compound	space group	method	average volume per atom [Å^3/atom]
V4Mo	R-3m, rhombohedral	TM	13.7
YZrIr2Al	I-4m2, tetragonal	r2SCAN+SOC	19.9